First-principles data

BAl$_2$InN$_3$P (Amm2); PBEsol+D3(BJ) (remark: doubtful: it includes the strain energy of another functional's geometry); E$_f$ -0.7 eV per atom
Li$_3$Ta$_2$BiO$_9$ (P$\bar{3}$m1); SCAN (remark: doubtful: it includes the strain energy of another functional's geometry); E$_f$ -2.2 eV per atom